First-principles data

O5Sr2Ti2 (No. 74), (010) face, terminated by TiO over O
functional: r2SCAN
E_vac − EF: 3.32 eV

O13V6 (No. 12), (100) face, terminated by O over O and V
functional: r2SCAN
E_vac − EF: 7.00 eV